InAlO3 (P6_3/mmc), neutral indium vacancy, periodic cell with 30 atoms; DFT (PBEsol); net spin moment of the cell 3 μB; largest spin moment on one atom 0.292 μB
Al4BAs5 (R3m), neutral As-on-Al antisite (site 2 of 4), 40-atom cell; DFT (PBE) (remark: doubtful); net spin moment of the cell 0.500 μB; largest spin moment on one atom 0.038 μB
TiVO3 (R3c), tin-on-titanium substitution, site fraction 1/8; DFT (PBE); net spin moment of the cell 0.000 μB; largest spin moment on one atom 1.890 μB
In4AlSb5 (Cm), neutral indium vacancy (site 1 of 4), periodic cell with 30 atoms; DFT (PBEsol) (remark: doubtful: the moment doesn't fit the electron count, so bands are partly filled on this k-mesh); net spin moment of the cell 0.897 μB; largest spin moment on one atom 0.051 μB